{"formula": "Ca₃GeO₅", "sg": "P-43m", "xc": "MS1", "formation energy from the elements [eV per atom]": -2.7}
{"formula": "ReMn₂CrTa₂", "sg": "C2/m", "xc": "DFT-PBEsol", "remark": "without LO-TO splitting", "highest phonon wavenumber at q = 0 (without LO–TO splitting) [cm-1]": 363}